Simulation summary

r2SCAN predicts that monoclinic SrAl2O4 (-0.5% biaxial strain in the (010) plane) has a longest center-to-vertex distance in the O coordination polyhedron of 1.769 Å and a strain perpendicular to the (010) plane of 0.394 %.